CaCuSi2 (space group Cmcm) was studied in r²SCAN, where its free-carrier plasma frequency equals 4.93 eV, its rms band velocity at the Fermi level equals 7.90 ×10⁵ m/s, its resistivity–mean free path product (ρλ) equals 17.0 ×10⁻¹⁶ Ω m², its smallest principal plasma frequency equals 1.87 eV, its plasma frequency along the direction where it is highest equals 6.05 eV and its best-axis ρλ equals 11.5 ×10⁻¹⁶ Ω m².

Sc3PdAl3Sn2 (space group P-62m) was studied in r²SCAN, where its free-carrier plasma frequency equals 3.12 eV, its rms band velocity at the Fermi level equals 4.14 ×10⁵ m/s, its resistivity–mean free path product (ρλ) equals 22.2 ×10⁻¹⁶ Ω m², its smallest principal plasma frequency equals 2.50 eV, its plasma frequency along the direction where it is highest equals 3.39 eV and its best-axis ρλ equals 18.9 ×10⁻¹⁶ Ω m².

Within r²SCAN, VAl8 (space group I4/mmm) is found to have a free-carrier plasma frequency of 3.67 eV, an rms band velocity at the Fermi level of 4.16 ×10⁵ m/s, a resistivity–mean free path product (ρλ) of 16.8 ×10⁻¹⁶ Ω m², a smallest principal plasma frequency of 3.43 eV, a plasma frequency along the direction where it is highest of 3.78 eV and a best-axis ρλ of 15.7 ×10⁻¹⁶ Ω m².

Within r²SCAN, MoGa12Al6 (space group R-3) is found to have a free-carrier plasma frequency of 4.61 eV, an rms band velocity at the Fermi level of 6.54 ×10⁵ m/s, a resistivity–mean free path product (ρλ) of 16.1 ×10⁻¹⁶ Ω m², a smallest principal plasma frequency of 4.45 eV, a plasma frequency along the direction where it is highest of 4.69 eV and a best-axis ρλ of 15.6 ×10⁻¹⁶ Ω m².